Computed values

optB88-vdW//rev-vdW-DF2 gives the reaction Ru(CH2CHCHCH2)(PhEt)* → Ru(CH2CHCHCH)(PhEt)* + H* on Ru(10-15) (PhEt: ethylbenzene) (remark: this method puts whole depositions too far uphill) a reaction energy (each species adsorbed separately) of -1.45 eV.